DFT results

Al4Se3S (P3m1) | DFT-LDA | calculated largest energy gap near the Fermi level: 1.175 eV | calculated highest occupied to lowest unoccupied eigenvalue gap: 1.175 eV
WC-type TaN, (11-20) surface, film thickness 13.2 Å | WC | average DOS within approximately ±0.2 eV of the Fermi level: 0.373 states/eV per atom
SbSe3 (P4/mmm), (100) surface, film thickness 8.7 Å | r²SCAN | average DOS within approximately ±0.2 eV of the Fermi level: 0.438 states/eV per atom
CsNaK2Cl4 (cesium sodium potassium chloride) (Amm2) | GGA-PBEsol (remark: doubtful) | mh* (harmonic average over directions): 2.878 m0